Compound	Theory	Work of separation W_sep [J/m²]	Minimum atom–atom distance between film and substrate [Å]	Interface dipole potential [eV]
cubic SrTiO3 (110) on monoclinic La2Si2O7 (011)	r2SCAN+rVV10	0.893	2.39	0.183